Computed values

Crystal & Space group & Functional & Remark & ΔH$_{mix}$ relative to Ba$_2$GeAs$_2$ (P21/c) and Sr$_2$GeAs$_2$ (P21/c) [meV atom⁻¹] \\
\hline
BaSrGeAs2 & P21 & HSEsol & doubtful: it includes the strain energy of another functional's geometry & 6.399 \\